Computed values

- Hf$_{4}$O in R$\bar{3}$, neutral O vacancy defect (v$_{\mathrm{O}}$) (site 2 of 2), 30 atoms per supercell: BEEF-vdW calculated gap between filled and empty levels 0.000 eV